Simulation summary

| Crystal | Space group | Theory | Result |
|---|---|---|---|
| Sc-Pt-Al compound Sc11Pt4Al9 | No. 65 | r2SCAN | Sc 3d contribution to N(EF) in states per eV per Sc atom 0.60; Pt 5d contribution to N(EF) in states per eV per Pt atom 0.12; Al 3p contribution to N(EF) in states per eV per Al atom 0.22 |
| potassium silver lead chloride (K2AgPbCl5) | No. 36 | r²SCAN+rVV10 | average Bader charge of K 0.86 e; average Bader charge of Ag 0.55 e; average Bader charge of Pb 1.31 e; average Bader charge of Cl -0.72 e |